r2SCAN run on praseodymium rhodium silicide (PrRhSi2) (Cmcm, no. 63) finished: average Bader charge of Pr = 1.56 e, average Bader charge of Rh = -1.45 e, average Bader charge of Si = -0.05 e
r2SCAN run on Y-Pd-Ga compound Y5PdGa2 (Pbam, no. 55) finished: average Bader charge of Y = 1.43 e, average Bader charge of Pd = -2.60 e, average Bader charge of Ga = -2.27 e
r2SCAN run on potassium strontium lead oxide (K2SrPbO4) (P2/m, no. 10) finished: average Bader charge of K = 0.82 e, average Bader charge of Sr = 1.57 e, average Bader charge of Pb = 1.94 e, average Bader charge of O = -1.29 e
r2SCAN run on potassium lithium iridium oxide (K3LiIrO4) (C2/c, no. 15) finished: average Bader charge of K = 0.83 e, average Bader charge of Li = 0.88 e, average Bader charge of Ir = 1.35 e, average Bader charge of O = -1.18 e
r2SCAN run on Ti-Rh-Ir compound TiRh6Ir (Fm-3m, no. 225) finished: average Bader charge of Ti = 1.56 e, average Bader charge of Rh = -0.23 e, average Bader charge of Ir = -0.21 e
r2SCAN+rVV10 run on potassium bismuth selenide (K2Bi8Se13) (C2/m, no. 12) finished: average Bader charge of K = 0.82 e, average Bader charge of Bi = 1.14 e, average Bader charge of Se = -0.83 e
r2SCAN run on Ni-In-Sn compound Ni3InSn5 (P6/mmm, no. 191) finished: average Bader charge of Ni = -0.34 e, average Bader charge of In = 0.25 e, average Bader charge of Sn = 0.15 e
r2SCAN+rVV10 run on C10H4Cl4O2 (I4_1/a, no. 88) finished: average Bader charge of C = 0.13 e, average Bader charge of H = 0.43 e, average Bader charge of O = -1.16 e, average Bader charge of Cl = -0.18 e